Calculated properties

1. PuMn2Si2 in I4/mmm, (100) surface, 3.8 Å film: r²SCAN (remark: doubtful) work function 3.53 eV